DFT results

Within DFT-r2SCAN, tetragonal AlCrRhO6 in P4_2nm, No. 102 is found to have a vibrational Helmholtz free energy at 50 K of 79 meV per atom, a vibrational Helmholtz free energy at 100 K of 79 meV per atom, a vibrational Helmholtz free energy at 200 K of 74 meV per atom, a vibrational Helmholtz free energy at 298 K of 63 meV per atom, a vibrational Helmholtz free energy at 600 K of -4 meV per atom and a vibrational Helmholtz free energy at 1000 K of -147 meV per atom.
FeGeOS in Pca21 was studied in DFT-r2SCAN, where its vibrational Helmholtz free energy at 50 K equals 42 meV per atom, its vibrational Helmholtz free energy at 100 K equals 39 meV per atom, its vibrational Helmholtz free energy at 200 K equals 22 meV per atom, its vibrational Helmholtz free energy at 298 K equals -4 meV per atom, its vibrational Helmholtz free energy at 600 K equals -124 meV per atom and its vibrational Helmholtz free energy at 1000 K equals -342 meV per atom.
CaAlSiO4(OH) in P212121 was studied in DFT-r2SCAN, where its vibrational Helmholtz free energy at 50 K equals 112 meV per atom, its vibrational Helmholtz free energy at 100 K equals 112 meV per atom, its vibrational Helmholtz free energy at 200 K equals 108 meV per atom, its vibrational Helmholtz free energy at 298 K equals 98 meV per atom, its vibrational Helmholtz free energy at 600 K equals 40 meV per atom and its vibrational Helmholtz free energy at 1000 K equals -87 meV per atom.
orthorhombic Ta3SiC in Cmcm, No. 63 was studied in DFT-r2SCAN, where its vibrational Helmholtz free energy at 50 K equals 53 meV per atom, its vibrational Helmholtz free energy at 100 K equals 50 meV per atom, its vibrational Helmholtz free energy at 200 K equals 37 meV per atom, its vibrational Helmholtz free energy at 298 K equals 15 meV per atom, its vibrational Helmholtz free energy at 600 K equals -91 meV per atom and its vibrational Helmholtz free energy at 1000 K equals -289 meV per atom.